First-principles data

ceria (cerium dioxide), aluminum substitutional on cerium (Al_Ce) / HSE06 hybrid DFT (remark: not checked against measurements) / most positive stable charge: 3 e / lowest stable net charge: -1 e
t-tellurium, copper at an interstitial site (Cuᵢ) / HSE06 hybrid DFT (remark: a lower state may be missing; this method missed its lab check) / most positive stable charge: 1 e / lowest stable net charge: 0.00 e
hawleyite (cadmium sulphide), sodium at an interstitial site (Naᵢ) / DD-RSH-CAM (remark: a lower state may be missing; this method missed its lab check) / most positive stable charge: 1 e / lowest stable net charge: 0.00 e
alpha-tin monoxide, titanium substitutional on tin (Ti_Sn) / HSE06 hybrid DFT (remark: a further charge may be stable; this method missed its lab check) / most positive stable charge: 1 e / lowest stable net charge: 0.00 e
2H-tungsten disulfide, palladium substitutional on tungsten (Pd_W) / HSE06 hybrid DFT / most positive stable charge: 0.00 e
orthorhombic germanium selenide, silicon substitutional on selenium (Si_Se) / r2SCAN+rVV10 with HSE06 band edges (remark: a further charge may be stable) / most positive stable charge: 0.00 e / lowest stable net charge: -2 e
rutile GeO2 (space group P42/mnm), interstitial F / DD-RSH-CAM (remark: a lower state may be missing; a further charge may be stable; this method missed its lab check) / most positive stable charge: 1 e / lowest stable net charge: -1 e
Al₇BN₈ (space group Cm), chlorine at an interstitial site (Clᵢ), an ordered alloy / HSE06 hybrid DFT (remark: a lower state may be missing; the guest may have taken a host atom's site; this method missed its lab check) / most positive stable charge: 3 e
ZrO2 (space group Pca21), interstitial Cu / DD-RSH-CAM (remark: a lower state may be missing; the carriers may be the host's own; a further charge may be stable; this method missed its lab check) / most positive stable charge: 3 e / lowest stable net charge: -1 e
bixbyite indium(III) oxide (space group Ia3̄), gold at an interstitial site (Auᵢ) / DD-RSH-CAM (remark: a lower state may be missing; a further charge may be stable; a charge may not be stable; the carriers may be the host's own; this method missed its lab check) / most positive stable charge: 5 e
α-silicon nitride, arsenic substitutional on silicon (As_Si), on the 6c site with 4 N neighbours at a mean 1.74 Å / r2SCAN with HSE06 band edges (remark: a further charge may be stable; this method missed its lab check) / most positive stable charge: 1 e / lowest stable net charge: -3 e
β-gallium(III) oxide (space group C2/m), iron at an interstitial site (Feᵢ) / r2SCAN with HSE06 band edges (remark: a lower state may be missing; a charge may not be stable; the carriers may be the host's own; a further charge may be stable) / most positive stable charge: 5 e
zinc-blende GeSi (space group F-43m), N on Ge's site / DD-RSH-CAM (remark: a charge may not be stable; this method missed its lab check) / most positive stable charge: 1 e
CdI2-type hafnium disulfide, boron substitutional on hafnium (B_Hf) / r2SCAN+rVV10 with HSE06 band edges (remark: this method missed its lab check) / most positive stable charge: 1 e / lowest stable net charge: -1 e
4H-silicon carbide (space group P6₃mc), chromium substitutional on silicon (Cr_Si), on the 2b site with 4 C neighbours at a mean 1.89 Å / DD-RSH-CAM (remark: this method missed its lab check) / most positive stable charge: 0.00 e
indium gallium zinc oxide (space group R3m), silver substitutional on zinc (Ag_Zn) / HSE06 hybrid DFT (remark: a charge may not be stable; the carriers may be the host's own) / most positive stable charge: 2 e
sphalerite zinc selenide, gallium substitutional on zinc (Ga_Zn) / r2SCAN with HSE06 band edges (remark: a further charge may be stable; this method missed its lab check) / most positive stable charge: 1 e / lowest stable net charge: 0.00 e
GaAl₇N₈ (space group Cm), yttrium substitutional on gallium (Y_Ga), an ordered alloy / r2SCAN with HSE06 band edges / most positive stable charge: 1 e / lowest stable net charge: 0.00 e
cubic scandia, hydrogen at an interstitial site (Hᵢ) / DD-RSH-CAM (remark: a lower state may be missing; this method missed its lab check) / most positive stable charge: 1 e / lowest stable net charge: -1 e
sinoite (disilicon dinitride oxide), boron substitutional on silicon (B_Si) / r2SCAN with HSE06 band edges (remark: a further charge may be stable; this method missed its lab check) / most positive stable charge: 0.00 e / lowest stable net charge: -1 e
boron carbide (space group Cm), fluorine at an interstitial site (Fᵢ) / r2SCAN with HSE06 band edges (remark: a lower state may be missing) / most positive stable charge: 1 e / lowest stable net charge: -1 e
tetragonal perovskite BTO, tungsten substitutional on barium (W_Ba) / r2SCAN with HSE06 band edges (remark: the perfect host is probably unstable at 0 K; a further charge may be stable) / most positive stable charge: 4 e / lowest stable net charge: 1 e
tetragonal perovskite PTO, arsenic at an interstitial site (Asᵢ) / r2SCAN with HSE06 band edges (remark: a lower state may be missing; a further charge may be stable) / most positive stable charge: 5 e / lowest stable net charge: -1 e
rutile tin dioxide (space group P4₂/mnm), scandium substitutional on tin (Sc_Sn) / DD-RSH-CAM (remark: a lower state may be missing; the carriers may be the host's own; a charge may not be stable; a further charge may be stable; this method missed its lab check) / most positive stable charge: 1 e
h-boron nitride, vanadium substitutional on boron / HSE06 hybrid DFT (remark: a charge may not be stable; this method missed its lab check) / most positive stable charge: 2 e
wurtzite beryllium oxide (space group P6₃mc), vanadium substitutional on beryllium / r2SCAN with HSE06 band edges (remark: this method missed its lab check) / most positive stable charge: 3 e
diamond-cubic germanium (space group Fd3̄m), substitutional nitrogen dopant (N_Ge) / DD-RSH-CAM (remark: a further charge may be stable; this method missed its lab check) / most positive stable charge: 0.00 e / lowest stable net charge: -1 e
monoclinic arsenic selenide, sodium substitutional on arsenic (Na_As), on the 4e site with 3 Se neighbours at a mean 2.42 Å / r2SCAN+rVV10 with HSE06 band edges / most positive stable charge: 2 e / lowest stable net charge: -2 e
wurtzite gallium nitride (space group P6₃mc), chromium substitutional on gallium (Cr_Ga) / HSE06 hybrid DFT (remark: this method missed its lab check) / most positive stable charge: 1 e / lowest stable net charge: -1 e
CuAu-ordered GaAlAs2 (space group P-4m2), interstitial Li, an ordered alloy / r2SCAN with HSE06 band edges (remark: a lower state may be missing) / most positive stable charge: 1 e / lowest stable net charge: 0.00 e
InAl7N8 (space group Cm), W on Al's site, an ordered alloy, on the 4b site with 4 N neighbours at a mean 1.90 Å / DD-RSH-CAM / most positive stable charge: 3 e / lowest stable net charge: -1 e
sphalerite zinc telluride, nickel substitutional on zinc (Ni_Zn) / DD-RSH-CAM (remark: this method missed its lab check) / most positive stable charge: 0.00 e / lowest stable net charge: -1 e